DFT results

## Ba4 Mn1 O8 Ta1 (Cmmm)
r2SCAN+U results
hull distance: 0.0 meV atom⁻¹
ρ: 6.82 g/cm^3
ΔE$_f$ with SOC: -3.055 eV/atom